We ran rev-vdW-DF2 on a sheet of ordered W0.5Mo0.5Te2 in Pmn2_1 (2 monolayers) and found that its work function is 3.74 eV.
When zinc blende AlN(110) surface (9.2 Å slab) is calculated with DFT (LDA), the surface energy is 2.61 J/m2.
When InAlScYN4 in Pmm2 is calculated with SCAN (remark: doubtful: it includes the strain energy of another functional's geometry), the energy of mixing from YScIn2N4 and YScAl2N4 in the Pmm2 structure is 21.34 meV/atom.
When Al2Ga2P3As(010) surface in Cm (9.8 Å slab) is calculated with HSE06@PBE, the calculated band gap is 2.24 eV.
When a neutral missing Mo atom (Va_Mo) in MoVS2Se2 in P-6m2 (periodic cell with 24 atoms) is calculated with PBE+D3(BJ), the mean outward shift of the defect site's first shell of neighbours is 0.020 Å and the largest shift of a host atom is 0.047 Å.
We ran DFT-PBEsol on PdTiSi2 in Pmc2_1 and found that its formation energy is -0.56 eV/atom.
When a neutral missing O atom (VO) (site 1 of 4) in Ti2PbSrO6 in Pmm2 (relative to the pure elements, supercell of 30 atoms) is calculated with DFT-PBEsol (remark: doubtful: it includes the strain energy of another functional's geometry), the formation energy is 5.77 eV.
We ran DFT (r2SCAN) on HfCrSr2O6 in Fm-3m and found that its density of states within about 0.4 eV of the Fermi level is 0.311 states/eV per atom, its spin polarisation near the Fermi level is 99.76 % and its largest spin moment on one atom is 2.063 μB.